Calculated properties

1. ordered Ge0.625Si0.375 (#6), biaxially strained by +1.2% in the (001) plane: r²SCAN+rVV10 energy relative to the unstrained structure 3.798 meV atom⁻¹, average of the two in-plane principal stresses (tension taken as positive) 2.311 GPa
2. MgCd4S4Se (#160), biaxially strained by +2.4% in the (11-20) plane: PBEsol+D3 energy relative to the unstrained structure 7.874 meV atom⁻¹, average of the two in-plane principal stresses (tension taken as positive) 2.217 GPa
3. HfSn3O8 (P-4m2), -0.5% uniaxial strain along [001]: PBEsol energy relative to the unstrained structure 0.142 meV atom⁻¹, σ (uniaxial, tension positive) -0.655 GPa
4. L12 AlNi3, uniaxial ε_[001] = +2%, ε_⊥ = 0: PET-OMat-S (machine-learned potential) energy relative to the unstrained structure 3.239 meV atom⁻¹, σ (uniaxial, tension positive) 4.574 GPa